Computed values

the reaction Ni(iPr-amd)2* → Ni(CH3CH(CH2)NC(CH3)NCH(CH3)CH3)(iPr-amd)* + H* on Al/Ni-terminated NiAl(110) precovered with 21.9 Ni per nm², 1.64 nm² cell, iPr-amd: N,N'-diisopropylacetamidinate by harmonic transition-state theory on rev-vdW-DF2 (remark: this method missed its lab check on clean surfaces' barriers; the barrier may be far too high, as the path may not begin at the reactant's lowest pose; the surface itself rearranges; the program warned about an electronic state; may be too fast, as any rise to the separated fragments isn't counted) → log10 of the rate constant of the forward reaction in s⁻¹ at 200 °C 1.3, log10 of the rate constant of the forward reaction in s⁻¹ at 300 °C 3.3, log10 of the rate constant of the forward reaction in s⁻¹ at 400 °C 4.7
one N atom replacing one O atom in amorphous Ga-Zn oxide (Ga:Zn atomic ratio 1:1), at an O site originally bonded to Ga at 1.85 Å, Ga at 1.86 Å, Ga at 1.87 Å, Fermi level at the conduction band minimum, against ½N2 and ½O2 by r²SCAN (remark: a learned potential made the glass; not checked against measurements, and a related check on crystals missed; one site in one model) → charged-state formation energy (q = +1) 6.01 eV, charged-state formation energy (q = -1) 3.78 eV
WC (tungsten carbide) (space group P6̄m2, #187), interstitial F, under 1 bar of F2, if no compound forms by r²SCAN+rVV10 on rescaled r²SCAN geometries (remark: not checked against measurements) → log₁₀ ceq (dissolved F atoms per host atom, T = 100 °C) -35.9, log₁₀ ceq (dissolved F atoms per host atom, T = 400 °C) -22.2, log₁₀ ceq (dissolved F atoms per host atom, T = 800 °C) -15.9
InGaZnO₄ (IGZO) (space group P2/m, #10), N dopant on an O site next to Zn on the Ga site, with its cations ordered, on the O site with 2 Ga + 2 Zn neighbours at a mean 1.99 Å, net spin 2 μB at charge +2 and 1 μB at charge +1, in a metastable form at charge +1 by HSE06 (remark: one charge is never the lowest (negative U); such values missed their lab check) → relaxation energy in charge state +2, from the equilibrium geometry of charge state +1 1.32 eV, SHR in charge state +2, from the geometry of charge state +1 39, accepting-mode phonon energy ħΩ for charge state +2, along the +2/+1 configuration coordinate 30 meV, relaxation energy in charge state +1, from the equilibrium geometry of charge state +2 1.44 eV, SHR in charge state +1, from the geometry of charge state +2 42, accepting-mode phonon energy ħΩ for charge state +1, along the +2/+1 configuration coordinate 31 meV
AlN (aluminum nitride), Mg dopant on an Al site next to a Ti dopant on an Al site, charge +1, spin 1/2, about Cs symmetry, nucleus: Al with 4 N at 1.87 to 1.91 Å, 1.91 Å from the atom with the most spin by DD-PBE0 on HSE06 geometries (remark: the isotropic part lacks core polarization) → ²⁷Al Fermi contact coupling A_iso -26.8 MHz, ²⁷Al dipolar hyperfine coupling b (A∥ = a_iso + 2b) 1.25 MHz
non-crystalline In₂O₃, O atom (bonded to 5 In at 2.13 to 2.54 Å), defect-free, quenched sample 5 by LAK on r²SCAN geometries (remark: such values missed their lab check; a learned potential made the glass; the sign means little, as η is near 1) → oxygen-17 quadrupolar coupling C_Q 3.12 MHz
a-InGaZnO (In:Ga:Zn = 5:1:6), O atom (bonded to 1 Ga and 3 Zn at 1.86 to 2.11 Å), defect-free, quenched sample 7 by r²SCAN with semicore states (remark: such values missed their lab check; a learned potential made the glass) → oxygen-17 quadrupolar coupling C_Q -2.51 MHz
Mo_Co substitutional defect at the coincidence interface of CoSi₂(111) terminated by Si and two graphene layers, most stable site, one solute atom per 1.10 nm², matched at 3:7 surface cells, rotated by 10.9°, graphene strained by 0.1% and 0.1% by r²SCAN+rVV10 (remark: an idealized interface, with no sites tried inside the graphene; a lower, rearranged form isn't counted) → smallest Mo-Si spacing around the Mo solute 2.36 Å, smallest Mo-Co spacing around the Mo solute 3.20 Å, Bader charge of solute Mo 0.07 e, volume of the Voronoi polyhedron around the Mo solute 16.9 Å³
interstitial H at the interfaces of SiO₂ on both polar surfaces of GaN, 4.8 Å into the GaN from interface 2, the N face, (000-1), of GaN against SiO2, bonded to 1 N at charge +1, bonded to 3 Ga at charge -1 by HISS (remark: one site in one model; the same calculation in HSE06 missed its lab check) → Et − Ev (+1/-1), GaN 3.28 eV
the reaction Ni(CO)4* → Ni(CO)3* + CO* on Si-terminated NiSi2(111) precovered with 7.8 Cl per nm², 1.15 nm² cell by harmonic transition-state theory on RPBE//rev-vdW-DF2 (remark: no saddle was found on the path; may be too fast, as any rise to the separated fragments isn't counted) → base-10 logarithm of the reaction probability per incident gas molecule at 300 °C, if not blocked by the layer -10.6
La on Cu's site in amorphous Cu50Ta50, mean over sites by PBEsol on r²SCAN geometries (remark: not checked against measurements; a learned potential made the glass; only 2 sites gave a value) → substitution energy relative to bulk La and bulk Cu 2.19 eV
a-InGaZnO (In:Ga:Zn = 4:1:1), In atom (bonded to 6 O; 2.79 Å from the defect) at interstitial H (charge +1; as a hydroxyl; nearest metals Ga at 2.6 Å, In at 2.6 Å, In at 2.8 Å, In at 3.0 Å and In at 3.3 Å) by HSE06 on r²SCAN geometries (remark: such values missed their lab check, which had only other elements; a learned potential made the glass; the structure isn't a minimum in HSE06; includes a lasting rearrangement of the glass) → ¹¹⁵In NQCC (C_Q) -169 MHz
amorphous Ga-Zn-O with Ga:Zn = 5:1, O atom (bonded to 2 Ga and 1 Zn; 3.15 Å from the defect) at interstitial H (charge -1; as a hydroxyl; nearest metals Ga at 2.3 Å, Ga at 2.3 Å, Zn at 3.0 Å, Ga at 3.0 Å and Ga at 3.1 Å) by LAK on r²SCAN geometries (remark: such values missed their lab check; a learned potential made the glass; the structure isn't a minimum in HSE06; metals trap two of the electrons) → oxygen-17 quadrupolar coupling C_Q 4.86 MHz
CH₂NH* fragmentation step giving CH₂* + NH* on a CoSi₂(110) slab with an Co/Si mixed termination by harmonic transition-state theory on RPBE//rev-vdW-DF2 → log10 of the rate constant of the forward reaction in s⁻¹ at 200 °C 2.2, log10 of the rate constant of the forward reaction in s⁻¹ at 300 °C 4.1, log10 of the rate constant of the forward reaction in s⁻¹ at 400 °C 5.4, base-10 logarithm of the per-site reverse rate constant in s⁻¹ at 300 °C and unit coverages -1.8, log10 of the reaction probability per gas-surface collision at 300 °C -2.2
solid Sr(C2H12B2N)2(dme) (C2H12B2N has SMILES [BH3-][N+]([BH3-])(C)C), molecular crystal, space group P-1, 4 formula units per primitive cell, hypothetical packing copied from the Ca analogue by rev-vdW-DF2 → volumetric mass density 1.132 g/cm³
p(2×2) asymmetric-dimer phase of bare Si(100), band of the antisymmetric deformation of CH3 bonded to N (mixed with the bend of CH bonded to two C and Hf; 12 modes per cell) at the reacting site after the step HfCp(NMe2)3 → Hf(C5H5)(NMe2)2* + NMe2*, 1.2 nm² cell by PBEsol (remark: the product may have lower forms) → intensity-weighted average harmonic wavenumber 1406 cm-1
the reaction Si2H6* → 2 SiH3* on Ni/Si-terminated NiSi(010) (axes b < a < c) by harmonic transition-state theory on optB88-vdW//rev-vdW-DF2 (remark: the same calculation in rev-vdW-DF2 missed its lab check on barriers; an adsorbate has partly split) → log10 of the rate constant of the forward reaction in s⁻¹ at 200 °C 8.6, log10 of the rate constant of the forward reaction in s⁻¹ at 300 °C 9.3, log10 of the rate constant of the forward reaction in s⁻¹ at 400 °C 9.9
clean Ir(111), reaction CCTBA → CO* + C11H10Co2O5* (dissociative adsorption), 1.02 nm² cell by rev-vdW-DF2//r²SCAN+rVV10 (remark: r2SCAN+rVV10 missed its lab check on barriers; the saddle may be that of another motion) → forward reaction barrier from the adsorbed state 0.32 eV, relative energy of the transition state (zero = separated reactants) -0.27 eV, Ea,rev 2.61 eV, overall activation energy, largest rise from any state to a later one 0.32 eV
sapphire (alumina), F dopant on an O site next to a N dopant on an O site, charge +1, spin 1/2, about C1 symmetry by r²SCAN on HSE06 geometries → spin population summed over all Al atoms 0.03 electrons, spin population summed over all F atoms 0.00 electrons, spin population summed over all N atoms 0.80 electrons, spin population summed over all O atoms 0.18 electrons
Au adatom on a freestanding MoSi₂N₄ monolayer by rev-vdW-DF2 (remark: not checked against measurements) → binding energy of the free neutral atom to the sheet (positive if bound) 0.43 eV
shorted MFM stack of NiSi₂(110)/o-HfO₂(001) (Pca21)/NiSi₂(110), 8 cation planes thick, fluorite-type NiSi2 strained to fit the film, abrupt single-domain model, polarization counted from cubic fluorite, polarized from bottom to top, with one O moved from the film's outermost layer into the electrode at the bottom interface, one per 79 Å², neutral cell by r²SCAN+rVV10 (remark: not checked against measurements) → post-relaxation distance from the vacant lattice site to the closest Si 1.44 Å, post-relaxation distance from the vacant lattice site to the closest O 2.66 Å, post-relaxation distance from the vacant lattice site to the closest Ni 2.99 Å, post-relaxation distance from the vacant lattice site to the closest Hf 2.15 Å, distance from the moved O to the nearest Si after relaxation 1.65 Å, distance from the moved O to the nearest Ni after relaxation 1.89 Å
Al(CH3)2Cl adsorbed on Al-terminated RuAl(100) precovered with 2.5 acac per nm², 1.61 nm² cell, acac: acetylacetonate by RPBE//rev-vdW-DF2 (remark: the same calculation in rev-vdW-DF2 missed its lab check on clean surfaces; the clean surface's cell may differ in width; it binds differently on the clean surface) → change in adsorption energy relative to the clean surface (positive = weaker binding) 0.74 eV
α-cristobalite SiO2(101) with 4.9 single silanols per nm², band of the symmetric C-H stretch of CH3 bonded to O (one mode per cell) at the reacting site after the step O-H* + SiMe3(OMe) → O-SiMe2(OMe)* + CH4, 1.6 nm² cell by rev-vdW-DF2 (remark: such values missed their lab check in r2SCAN+rVV10; the product may have lower forms) → ν̃_harm 2929 cm-1
a-InGaZnO (In:Ga:Zn = 2:1:3), Zn atom (bonded to 4 O; 2.66 Å from the defect) at interstitial H (charge +1; as a hydroxyl; nearest metals Ga at 2.4 Å, Zn at 2.6 Å, Zn at 2.7 Å, In at 2.7 Å and Ga at 3.0 Å) by LAK on r²SCAN geometries (remark: such values missed their lab check; a learned potential made the glass) → C_Q (e²qQ/h) of ⁶⁷Zn -22.5 MHz
AlAs (aluminum arsenide) (space group F4̄3m, #216), Fe_Al at the As core of the 90° Shockley partial dislocation, Burgers vector 1/6⟨112⟩, line along ⟨110⟩, glide plane (111), core structure: glide set, with the double-period reconstruction, one defect per 16.1 Å of line by r²SCAN (remark: this method missed its lab check in Si) → defect–dislocation binding energy for q = 0, positive for attraction 0.03 eV
net deposition reaction Ti(C₆H₆)₂ (g) + 1⁄3 Si₃H₈ (g) -> TiSi (s) + 2 C₆H₆ (g) + 4⁄3 H₂ (g) by rev-vdW-DF2 (remark: this method missed its lab check, putting depositions too far uphill) → electronic energy of reaction -1.69 eV, Gibbs reaction energy at 200 °C, all gases at 1 bar each -2.80 eV, Gibbs reaction energy at 300 °C, all gases at 1 bar each -3.02 eV, Gibbs reaction energy at 400 °C, all gases at 1 bar each -3.24 eV
monoclinic zirconia (space group P2₁/c, #14), Pt dopant on a Zr site, net spin 2 μB at charge +2 and 1 μB at charge +1 by r²SCAN (remark: the same atoms are lower as another defect; one charge would lose its carrier to a band; the host itself traps this carrier about as well; this method missed its lab check) → transition level ε(+/2+) measured from the VBM -0.11 eV, transition level ε(+/2+) measured down from the CBM 4.27 eV
the reaction P(CH3)2* → PCH3* + CH3* on Al/Cu-terminated θ-CuAl2(101) by r²SCAN+rVV10//rev-vdW-DF2 (remark: not checked against measurements) → ΔE_rxn (species adsorbed separately) 0.02 eV
isolated Sn atom adsorbed on the basal plane of single-layer 1T-PtSe₂ by transition-state theory on r²SCAN+rVV10 (remark: this method missed its lab check on barriers; relaxed in another spin state, of nearly the same energy; may depend on the cell and k-mesh; only a scale, as the barrier is under 3 kT) → surface-diffusion hop rate per path, lowest-barrier direction, 100 °C 1.2e+11 s⁻¹, surface-diffusion hop rate per path, lowest-barrier direction, 250 °C 2.7e+11 s⁻¹, surface-diffusion hop rate per path, lowest-barrier direction, 400 °C 4.1e+11 s⁻¹
single Ti adatom on monolayer h-BN under 1.5% of biaxial tension by r²SCAN+rVV10 → shortest distance to an N atom at the most stable adsorption site 2.48 Å, Δz from the clean surface's topmost atom, at the most stable binding site 2.03 Å, Bader charge at the most stable site 0.40 e, absolute Hirshfeld spin moment of the adatom at its most stable site 3.20 Bohr magnetons
gaseous SnH2Cl2, name: dichlorodihydridotin by G0W0@ωB97X-D3(BJ)//ωB97X-D3(BJ) (remark: not checked against measurements) → EB of occupied level 2 (numbered from the HOMO, degenerate levels grouped) 11.9 eV, EB of occupied level 3 (numbered from the HOMO, degenerate levels grouped) 12.0 eV, EB of occupied level 4 (numbered from the HOMO, degenerate levels grouped) 13.4 eV, EB of occupied level 5 (numbered from the HOMO, degenerate levels grouped) 13.4 eV, EB of occupied level 6 (numbered from the HOMO, degenerate levels grouped) 13.7 eV, EB of occupied level 7 (numbered from the HOMO, degenerate levels grouped) 17.7 eV
dissociation of adsorbed N₂H₄ into adsorbed NH₂NH and H on F-precovered Rh(111) (11.9 F atoms per nm²), 1.01 nm² cell by RPBE//rev-vdW-DF2 (remark: a lower path, on which other bonds change too, may exist; any barrier to entering the layer is left out) → ETS relative to the gas-phase reactant 0.62 eV